Formula, Space group, System, Method, Calculated band gap [eV]
KAlF2Cl2, "P4/mmm, #123", -, HSE, 6.72
K3Cu3As2, "R-3m, #166", -, DSH, 2.61
In2AlGaS4, Cm, -, DD-r2SCANH, 1.79
Cs3KLi2P2, "Pm, #6", [001]–[010] shear strain: +1.12%, AM05, 1.00
In4Ga2AlAsSb6, Cm, -, HISS, 0.86
TiTaNiAu, "P4mm, #99", -, r²SCAN, 0.00
rhenium nitride tetrachloride, "I4, #79", 4 GPa, HSE, 1.65
LaSc2In2Ga, "I4/mmm, #139", -, r²SCAN, 0.00
CaYAuAg, "F-43m, #216", -, r²SCAN, 0.00
BaMgO2, "P3_121, #152", -, HSE, 4.76
PtCoSi, "F-43m, #216", -, HSE, 0.00
Ta2Nb, "C2/m, #12", -, HSE, 0.00